r²SCAN+rVV10 run on clean copper (111) surface, full inhibitor layer of ethanethiol (bound by EtSH → C2H5S* + ½ H2), 1.48 nm² slab cell, inhibitor loading 6.1 molecules/nm² finished: mean sulfur-copper bond length to the surface = 2.32 Å, average total Bader charge of the largest chemisorbed fragment of a molecule = -0.41 e, change in surface dipole moment per simulation cell from the uninhibited surface (positive when its positive end faces outward) = 1.44 e Å